Computed values

HSE predicts that substitutional Tc on the Zr site (Tc<sub>Zr</sub>) in monoclinic ZrO<sub>2</sub> (P2<sub>1</sub>/c, No. 14) (charge +1, spin 1, about C1 symmetry, nucleus: Tc with 7 O at 1.92 to 2.17 Å, part of the defect and with the most spin) has a local spin population from Voronoi analysis of 1.610 electrons, a s-orbital spin population in the atom's PAW sphere of 0.007 electrons, an integrated p spin density inside the atomic PAW sphere of 0.009 electrons, a d-projected spin magnetization within the atom's PAW sphere of 1.535 electrons and a f-projected spin magnetization within the atom's PAW sphere of 0.001 electrons. ωB97M-V//ωB97X-D3(BJ) gives the gas-phase proton-transfer reaction WO<sub>2</sub>Cl<sub>2</sub> + PH<sub>3</sub> → WO<sub>2</sub>(PH<sub>2</sub>)Cl + HCl a quantum tunnelling correction factor at 100 °C from the Eckart model for the highest transition state of 1.4, a quantum tunnelling correction factor at 200 °C from the Eckart model for the highest transition state of 1.2, a quantum tunnelling correction factor at 300 °C from the Eckart model for the highest transition state of 1.2 and a quantum tunnelling correction factor at 400 °C from the Eckart model for the highest transition state of 1.1. PBE0-D3(BJ)/SMD//B3LYP-D4 gives the aqueous cleavage of the Si-O bond of SiH2(SiH3)-OH (a cluster model of silicon) by acid hydrolysis with H3O⁺ (3 extra explicit H2O, [etchant] = 1 M, associative pathway) (remark: this method missed its lab check; probably too high, as the hydronium must stay beside the bond) a Gibbs free energy of association of the separated reactants into the reactant complex at 25 °C of 22.5 kJ/mol, a free energy ΔG of the reaction intermediate referenced to infinitely separated reactants (adduct, 25 °C) of 49.0 kJ/mol and a ΔG(separated reactants → product complex) at 25 °C of 25.6 kJ/mol. B3LYP-D4/C-PCM gives the second transition state in the aqueous cleavage of the Si-Ge bond of SiH2-Ge on an edge of a ten-atom cage cut from silicon and capped with H, as on a (100) face, with Si elsewhere (a cluster model of SiGe) by water (3 further explicit waters, in pure water, direct path with no adduct; at this point: 2 H transfers) a Si–Ge(leaving group) distance of 4.205 angstrom and a magnitude of the imaginary wavenumber of 1525 cm^-1. HSE06 ΔSCF on r2SCAN geometries predicts that a hydroxyl's O at an O vacancy holding two H (charge +2) in amorphous 5:1:6 indium-gallium-zinc oxide (remark: a learned potential made the glass; some sites include a lasting rearrangement of the glass) has a 1-standard-deviation spread of the O 1s XPS chemical shift over 7 sites of 0.32 eV. PW6B95-D3(BJ)//ωB97X-D3(BJ) gives the gas-phase protolysis Al(CH3CH(CH3)O)(CH3)2 + CH3C(O)OH → Al(CH3C(O)O)(CH3)2 + CH3CH(CH3)OH an enthalpy of reaction at 298 K of -76.8 kJ/mol. r2SCAN+rVV10 + harmonic transition-state theory on rescaled r2SCAN geometries and vibrations predicts that P<sub>i</sub> diffusion in TiSi<sub>2</sub> (Fddd, No. 70) (at the energy minimum P displaces one Si and sits on its site, along [100], the direction of fastest diffusion (a ≤ b ≤ c), p(P2) = 1 bar, dilute-limit approximation, compound formation neglected) (remark: not checked against measurements; the lowest interstitial has a host atom off its site, which may take a high barrier to reach; in the undisturbed crystal it would dissolve less, bind to vacancies more strongly and perhaps move faster; one saddle of the network is mostly a move of host atoms, with an assumed prefactor; an unconverged hop may be higher) has a log10 permeability in atoms/(m·s) at 100 °C of -1.4. r2SCAN+rVV10//rev-vdW-DF2 predicts that AlClI adsorbed on the Al/Cu-terminated (001) surface of η2-CuAl, indexed with b < c < a (remark: the same calculation in rev-vdW-DF2 missed its lab check) has a formation energy (reference phases: Al(s), HCl(g), HI(g), H<sub>2</sub>(g)) of -3.46 eV. harmonic transition-state theory on r2SCAN+rVV10//rev-vdW-DF2 predicts that the reaction Pt(MeCp)(CH3)3* + H* → Pt(MeCp)(CH3)2* + CH4* on Pt(111) (remark: the same calculation in rev-vdW-DF2 missed its lab check on barriers) has a common logarithm of the rate constant of the forward reaction in s⁻¹ per site, at 200 °C and unit coverages of 0.0, a common logarithm of the rate constant of the forward reaction in s⁻¹ per site, at 300 °C and unit coverages of 2.4 and a common logarithm of the rate constant of the forward reaction in s⁻¹ per site, at 400 °C and unit coverages of 4.1. transition-state theory with Eckart tunneling on ωB97M-V//ωB97X-D3(BJ) gives the gas-phase protolysis SiH(N(CH3)2)3 + CH3SH → SiH(N(CH3)2)2(SCH3) + HN(CH3)2 (remark: this method missed its lab check on rates; part of the path wasn't followed, so the barrier may be higher) a log10 of the fraction of collisions leading to reaction at 100 °C (high-pressure limit) of -16.3, a log10 of the fraction of collisions leading to reaction at 200 °C (high-pressure limit) of -14.1, a log10 of the fraction of collisions leading to reaction at 300 °C (high-pressure limit) of -12.7 and a log10 of the fraction of collisions leading to reaction at 400 °C (high-pressure limit) of -11.7. r2SCAN+rVV10 predicts that the (0001) surface of AlN with an F : top-Al ratio of 3 : 4, loaded with 4.0 HF/nm² (1.00 nm² slab cell) (remark: a rebuilt layer, which a real surface needn't reach; the polar slab has an unscreened field) has a valence-band maximum (VBM) of the upper half-slab on the absolute vacuum scale of -7.77 eV and a CBM of the slab's upper half vs. vacuum of -3.57 eV. HSE06 on r2SCAN geometries predicts that an O atom (bonded to 2 In, 1 Ga and 1 Zn at 1.95 to 2.28 Å) in amorphous 3:2:1 indium-gallium-zinc oxide (undefected host, quenched structure no. 3) (remark: such values missed their lab check; a learned potential made the glass) has a ¹⁷O quadrupole coupling C_Q (eQV_zz/h) of 1.56 MHz. CCSD(T)//ωB97X-D3(BJ) predicts that the gas-phase dissociative ionization e⁻ + C2F5CH=CH2 → CH2CHCF2 + CF3⁺ + 2 e⁻ (parent molecule: 3,3,4,4,4-pentafluoro-1-butene) has a thermodynamic threshold energy at 0 K of 12.72 eV. r²SCAN gives an In atom (bonded to 5 O; 3.71 Å from the defect) at an O vacancy holding one H (charge +1; as H on metal; the missing O was bonded to 4 In; nearest metals In at 1.9 Å, In at 2.1 Å, In at 2.4 Å, In at 2.6 Å and In at 3.3 Å) in amorphous In-Zn-O with In:Zn = 2:1 (remark: not checked against measurements; a learned potential made the glass; without the cell's charged background, about 0.2 eV higher per unit of positive charge; with the core hole its sign may differ) an initial-state chemical shift of the In 1s binding energy from its mean in the defect-free film of -0.10 eV and an initial-state indium 1s core-electron binding energy minus that of the same atom without the defect of 0.07 eV. PBEsol ΔSCF on r2SCAN+rVV10 geometries predicts that a surface Hf atom (bonded to 6 O, and to N of the adsorbate; 2.0 Å below the adsorbate-free surface's top heavy atom) beside intact adsorbed aniline on hydroxylated monoclinic HfO2(-111), with 2.3 terminal OH, 2.3 bridging OH and 2.3 H2O per nm² (coverage 0.76 per nm²) (remark: its lab check passed, but had no case like this; less sure for a transition metal in a compound) has a Hf 4f7/2 CLS relative to the substrate component of 0.17 eV. r2SCAN molecular dynamics gives the Sb PKA in GaSb (F-43m, No. 216) (one simulation of a primary knock-on atom with 4 bonds to gallium, 0 K cell of 144 atoms, launched with 11.9 eV roughly 3° off [111] and 68° from head-on toward a bonded neighbor, launch line passing 2.3 Å from the gallium atom 4.5 Å ahead) (remark: may depend on what counts as a vacant site) a number of surviving Ga vacancies of 0.00 and a number of surviving Sb vacancies of 0.00.